clean Cu(111), N atom (bonded to H, N and C, and to Cu of the surface) of intact adsorbed MeNHNH2, adsorbate coverage of 1.14 per nm² by PBEsol ΔSCF on r²SCAN+rVV10 geometries (remark: its lab check passed, but had no case like this) → E_B(N 1s) (E_F = 0, calibrated to one experimental line) 400.94 eV
amorphous SiO2 surface with OH at an areal density of 4.1 nm⁻², N atom (in C2H6NSn; bonded to 2 C and Sn) of the adsorbed product of the step O-H* + (O)2Sn(NMe2)2* → (O)3Sn(NMe2)* + HNMe2 (earlier: Sn(NMe2)4 binds at O-H and loses NMe2 as HNMe2, then the grafted group loses NMe2 as HNMe2 to another O-H), adsorbate coverage of 0.69 per nm² by r²SCAN ΔSCF on r²SCAN+rVV10 geometries (remark: its lab check passed, but had no case like this; one small patch, and a learned potential made the glass; the surface is metastable, as it has a lower form; the product may have lower forms) → N 1s core-electron binding energy (CEBE) from the adsorbate-free substrate's vacuum level on a scale anchored to one measured line 404.35 eV
bare AlN(10-10), surface N atom (bonded to 3 Al, and to Si of the adsorbate; level with the adsorbate-free surface's top heavy atom) beside reacted SiH4 (split into SiH3 (on N) and H (on Al)), coverage 1.08 per nm² by PBEsol ΔSCF on r²SCAN+rVV10 geometries (remark: its lab check passed, but had no case like this; other products may be lower) → N 1s core-electron binding energy (CEBE) from the adsorbate-free substrate's vacuum level on a scale anchored to one measured line 402.31 eV, N 1s BE shift from the substrate signal 0.95 eV
amorphous Si3N4 with 4.3 NH2 and 4.3 NH per nm², surface N atom (bonded to 2 H and Si, and to Si of the adsorbate; donating an H bond to N; 0.1 Å above the adsorbate-free surface's top heavy atom) beside intact adsorbed Si2Cl6, coverage 0.86 per nm² by PBEsol ΔSCF on r²SCAN+rVV10 geometries (remark: its lab check passed, but had no case like this; one small patch, and a learned potential made the glass; the surface is metastable, as it has a lower form) → N 1s core-electron binding energy (CEBE) from the adsorbate-free substrate's vacuum level on a scale anchored to one measured line 404.03 eV, N 1s BE shift from the substrate signal 2.87 eV
amorphous HfO2 with 6.7 OH per nm², N atom (bonded to 2 C and Hf, and to Hf of the surface) of intact adsorbed Hf(NMe2)4, coverage 0.84 per nm² by PBEsol ΔSCF on r²SCAN+rVV10 geometries (remark: its lab check passed, but had no case like this; one small patch, and a learned potential made the glass; at best metastable, as a reacted form is lower; a bond of the surface opens) → N 1s core-electron binding energy (CEBE) from the adsorbate-free substrate's vacuum level on a scale anchored to one measured line 402.98 eV
clean TiN(100) surface, surface N atom (bonded to 5 Ti, and to Hf of the adsorbate; 0.2 Å above the adsorbate-free surface's top heavy atom) beside intact adsorbed HfI4, adsorbate coverage of 0.86 per nm² by RPBE ΔSCF on r²SCAN+rVV10 geometries (remark: its lab check passed, but had no case like this) → E_B(N 1s) (E_F = 0, calibrated to one experimental line) 397.62 eV, N 1s BE shift from the substrate signal 0.40 eV
clean Ru(0001), N atom (bonded to H and 2 C, and to Ru of the surface) of intact adsorbed imidazole, adsorbate coverage of 0.99 per nm² by PBEsol ΔSCF on r²SCAN+rVV10 geometries (remark: its lab check passed, but had no case like this) → E_B(N 1s) (E_F = 0, calibrated to one experimental line) 400.29 eV
clean Ir(111), N atom (in C6H18N3Sn; bonded to 2 C and Sn) of reacted Sn(NMe2)4 (split into C6H18N3Sn (on Ir) and C2H6N (on Ir)), adsorbate coverage of 0.98 per nm² by PBEsol ΔSCF on r²SCAN+rVV10 geometries (remark: its lab check passed, but had no case like this; other products may be lower; the hole is probably overscreened in this small cell; a charge-transfer final state, so the main line may lie higher) → E_B(N 1s) (E_F = 0, calibrated to one experimental line) 398.18 eV
amorphous HfO2 sandwiched between TiN(111) electrodes with 5.2 additional O atoms/nm², N atom (bonded to 6 Ti at 2.12 to 2.16 Å; 3.6 Å into the electrode from the electrode's outer plane) in a stack by PBEsol ΔSCF on r²SCAN geometries (remark: atoms' shifts narrowly missed their lab check; one small model of the interface; the stack has a lower, rebuilt form) → E_B(N 1s) relative to E_F, calibrated to one measured peak 397.32 eV, ΔBE (N 1s, vs. electrode-interior mean) 0.00 eV, initial-state contribution to the N 1s core-level shift relative to the mean line inside the electrode 0.00 eV, N 1s final-state shift (screening part only) relative to the electrode-interior mean 0.00 eV
amorphous Al2O3 with 7.2 F per nm², N atom (bonded to 3 Si, and to Al of the surface) of intact adsorbed trisilylamine, coverage 0.90 per nm² by PBEsol ΔSCF on r²SCAN+rVV10 geometries (remark: its lab check passed, but had no case like this; one small patch, and a learned potential made the glass; the surface is metastable, as it has a lower form) → N 1s core-electron binding energy (CEBE) from the adsorbate-free substrate's vacuum level on a scale anchored to one measured line 405.33 eV
hydroxyl-covered anatase TiO2(001) with a terminal OH density of 4.7 × 10¹⁴ cm⁻², N atom (in C11H24HfN3; bonded to 2 C and Hf; N-C 1.44 to 1.45 Å, N-Hf 2.01 Å) of reacted HfCp(NMe2)3 (turned into C11H24HfN3 (with H from the slab, on O)), adsorbate coverage of 0.78 per nm² by r²SCAN ΔSCF on r²SCAN+rVV10 geometries (remark: its lab check passed, but had no case like this; the real surface's full reconstruction is left out; other products may be lower) → N 1s core-electron binding energy (CEBE) from the adsorbate-free substrate's vacuum level on a scale anchored to one measured line 402.71 eV
clean m-ZrO2(-111), N atom (in H6NSi2; bonded to 2 Si, and to Zr of the surface) of reacted trisilylamine (split into SiH3 (on O) and H6NSi2 (on Zr)), adsorbate coverage of 0.75 per nm² by HSE06 ΔSCF on r²SCAN+rVV10 geometries (remark: its lab check passed, but had no case like this; other products may be lower) → N 1s core-electron binding energy (CEBE) from the adsorbate-free substrate's vacuum level on a scale anchored to one measured line 401.74 eV
clean NiSi(010) (Pnma setting, b the shortest axis), N atom (bonded to O and Co, and to Si and Ni of the surface) of intact adsorbed Co(CO)3(NO), adsorbate coverage of 0.89 per nm² by PBEsol ΔSCF on r²SCAN+rVV10 geometries (remark: its lab check passed, but had no case like this; the thin slab distorts; the surface is metastable, as it has a lower form; partly dissociated, with a bond stretched by over 18%; a bond of the surface opens) → E_B(N 1s) (E_F = 0, calibrated to one experimental line) 398.86 eV
clean (001)-oriented C54 TiSi2 surface, N atom (bonded to 2 N, and to Si of the surface) of intact adsorbed benzotriazole, adsorbate coverage of 0.64 per nm² by PBEsol ΔSCF on r²SCAN+rVV10 geometries (remark: its lab check passed, but had no case like this; the thin slab distorts; the surface is metastable, as it has a lower form) → E_B(N 1s) (E_F = 0, calibrated to one experimental line) 399.70 eV
Mo(110), with half a layer of O in threefold hollows (2×1), N atom (bonded to 2 C, and to 2 Mo of the surface) of intact adsorbed imidazole, coverage 0.89 per nm² by r²SCAN ΔSCF on r²SCAN+rVV10 geometries (remark: its lab check passed, but had no case like this; at best metastable, as a reacted form is lower) → E_B(N 1s) (E_F = 0, calibrated to one experimental line) 399.74 eV
gaseous nitrous oxide (N2O), N atom (bonded to N and O), free molecule by PBEsol ΔSCF on r²SCAN+rVV10 geometries → vacuum-referenced N 1s core-level binding energy calibrated against one experimental peak 412.39 eV, nitrogen 1s core-electron binding energy shift (ΔCEBE) from N bonded to 3 H in gaseous NH3 6.87 eV
OH/H-terminated GaN(10-10) (one OH on each top-layer Ga, one H on each top-layer N), surface N atom (bonded to H and 3 Ga; donating an H bond to O; 1.7 Å below the surface's top heavy atom; one of 6 alike) by PBEsol ΔSCF on r²SCAN+rVV10 geometries (remark: its lab check passed, but had no case like this) → vacuum-referenced N 1s core-level binding energy calibrated against one experimental peak 403.14 eV, N 1s BE shift from the substrate signal 0.81 eV
amorphous InGaZnO4 surface with OH at an areal density of 6.9 nm⁻², N atom (in C10H31N5Ta; bonded to 2 C and Ta, and to Ga of the surface) of reacted Ta(NMe2)5 (turned into C10H31N5Ta (with H from the slab, on Ga and O)), adsorbate coverage of 0.86 per nm² by r²SCAN ΔSCF on r²SCAN+rVV10 geometries (remark: its lab check passed, but had no case like this; one small patch, and a learned potential made the glass; the surface is metastable, as it has a lower form; other products may be lower) → N 1s core-electron binding energy (CEBE) from the adsorbate-free substrate's vacuum level on a scale anchored to one measured line 403.42 eV